LC-ωPBE-D3(BJ)/SMD//B3LYP-D4 gives the aqueous cleavage of the Si-N bond of Si(OH)F2-NHSiH3 (a cluster model of silicon nitride) by HF with HCl (3 further explicit waters, etchant at 1 mol/L, its parts already together, associative path) (remark: this method missed its lab check; ωB97M-V's Si-N barriers are far below those from measured etch rates) a Gibbs energy barrier at 25 °C (largest rise from the reactants or any minimum reached first) of 46.3 kJ/mol and a log10 of the Eyring rate per bond in s⁻¹ (25 °C, 1 mol/L of preassociated etchant) of 4.7.
ωB97M-V/C-PCM//B3LYP-D4 gives the aqueous cleavage of the Si-O bond of Si(OH)3-OGe(OH)3 (a cluster model of SiGe's oxide) by HF with HCl (3 further explicit waters, etchant at 1 mol/L, its parts already together, associative path) (remark: this method missed its lab check) a Gibbs energy barrier at 25 °C (largest rise from the reactants or any minimum reached first) of 60.5 kJ/mol and a log10 of the Eyring rate per bond in s⁻¹ (25 °C, 1 mol/L of preassociated etchant) of 2.2.